First-principles data

LaYCu<sub>2</sub> (Fm-3m, cubic), Au dopant on a Cu site, 1 in 16 by r2SCAN+rVV10+SOC → DOS within ~0.4 eV of E<sub>F</sub> 0.744 states/eV per atom
AuCuInSn<sub>3</sub> (P3m1, trigonal), As dopant on a Sn site (site 4 of 6), 1 in 18 by r²SCAN → DOS within ~0.4 eV of E<sub>F</sub> 0.377 states/eV per atom
V<sub>2</sub>HfTa<sub>2</sub>C<sub>5</sub> (R3m, rhombohedral), neutral missing Hf atom, 40-atom cell by HSE → DOS within ~0.4 eV of E<sub>F</sub> 0.232 states/eV per atom
La2Ag4ZnAl3 (C222), Si substituting for Al (4-fold site), 1 in 9 by r2SCAN+D3(BJ)-ATM+SOC → DOS within ~0.4 eV of E<sub>F</sub> 0.583 states/eV per atom
Hf5IrGa2 (Fmmm), neutral Xe interstitial, 32-atom cell by HSE → DOS within ~0.4 eV of E<sub>F</sub> 0.625 states/eV per atom
ZrSnS<sub>3</sub>Te (P3m1, trigonal), neutral missing S atom (site 2 of 3), 24-atom cell by r²SCAN → DOS within ~0.4 eV of E<sub>F</sub> 0.165 states/eV per atom
HfNbInC (P-3m1, trigonal), neutral missing C atom (next to 6 Nb), 32-atom cell by GGA-PBEsol → DOS within ~0.4 eV of E<sub>F</sub> 0.519 states/eV per atom
SrPt<sub>3</sub>Si<sub>2</sub> (P6/mmm, hexagonal), Sn dopant on a Si site, 1 in 12 by SOGGA → DOS within ~0.4 eV of E<sub>F</sub> 0.489 states/eV per atom
CaMg2Zn9 (C2/m), neutral Mg vacancy, 36-atom cell by DFT-LDA → DOS within ~0.4 eV of E<sub>F</sub> 0.282 states/eV per atom
2H-niobium disulfide, vanadium dopant on a Nb site, 1 in 8 by r2SCAN+D3(BJ) (remark: doubtful: the cells may be in different spin or electronic states, so their differences needn't come from the stated change) → DOS within ~0.4 eV of E<sub>F</sub> 0.368 states/eV per atom
HfTiNi2Ge4 (P4mm) by optB86b-vdW → DOS within ~0.4 eV of E<sub>F</sub> 0.669 states/eV per atom
La2Pt3InGe4 (P-4m2), neutral Ge vacancy (site 3 of 3), 30-atom cell by GGA-PBEsol → DOS within ~0.4 eV of E<sub>F</sub> 0.416 states/eV per atom